Simulation summary

compound, space group, case, theory, remark, result
LaFeCN, No. 129, "Ga_Fe defect, 1 of 8 replaced", MACE-MPA-0 (machine-learned potential), -, substitution energy 0.83 eV
α-Sn, No. 227, "Pb_Sn defect, 1 of 32 replaced", r²SCAN+SOC, -, density of states N(E) averaged over approximately E_F ± 0.4 eV 0.072 states/eV per atom
SrMg2Pt, No. 63, -, r²SCAN+SOC, doubtful: it includes the strain energy of another functional's geometry, ΔH_f -0.62 eV atom⁻¹
Rh3Sn4 (10-11), No. 166, 10.5 Å slab, PBEsol, -, workfunction 4.30 eV